Simulation summary

Q: What does r2SCAN give for the (103) surface of CeCo2Ge2 (I4/mmm) (ending in Co over Ge)?
A: The direction-averaged surface stress (tensile positive) is 0.8 N/m.